DFT results

short-circuited Mo(110)/Pca2_1-ZrO₂(001)/Mo(110) heterostructure, 8 cation planes thick, bcc Mo strained to fit the film, abrupt single-domain model, polarization counted from cubic fluorite, polarized from bottom to top, with one O moved from the film's outermost layer into the electrode at the bottom interface, one per 80 Å², neutral cell
functional: r²SCAN+rVV10
remark: not checked against measurements
shortest vacancy–Zr distance after geometry optimization: 2.26 Å
shortest vacancy–O distance after geometry optimization: 2.77 Å
shortest vacancy–Mo distance after geometry optimization: 1.92 Å
distance from the moved O to the nearest O (after relaxation): 2.54 Å
relaxed nearest-neighbour distance from the displaced O to Mo: 2.02 Å